r²SCAN+rVV10 on rescaled r²SCAN geometries run on Mo2C (Pbcn), interstitial B, under 1 bar each of B2H6 and H2, if no compound forms (remark: not checked against measurements) finished: log₁₀ ceq (dissolved B atoms per host atom, T = 100 °C) = -2.7
HSE06 on r²SCAN geometries run on low-density amorphous InGaZnO4 (4.75 g/cm³), O atom (bonded to 1 In, 1 Ga and 2 Zn; 3.11 Å from the defect) at two interstitial H from a split H2 (charge 0; as one H on metal and a hydroxyl; the metals nearest to either H are In at 1.7 Å, Zn at 2.4 Å, Zn at 2.4 Å, In at 2.8 Å and Zn at 3.4 Å) (remark: such values missed their lab check; a learned potential made the glass; the structure isn't a minimum in HSE06) finished: ¹⁷O C_Q = -2.82 MHz
PW6B95-D3(BJ)//ωB97X-D3(BJ) run on the reactant complex of the gas-phase ligand exchange WH2Br3 + BH3 → WH3Br2 + BH2Br, doublet (remark: not checked against measurements; strong spin-orbit coupling is left out) finished: H_rel (298 K, separated reactants as zero) = -131.1 kJ mol⁻¹
LAK on r²SCAN geometries run on amorphous In-Ga-Zn oxide (In:Ga:Zn = 1:4:1), Zn atom (bonded to 4 O at 1.89 to 2.15 Å), defect-free, quenched sample 5 (remark: such values missed their lab check; a learned potential made the glass) finished: electric quadrupole interaction constant C_Q(⁶⁷Zn) = -30.0 MHz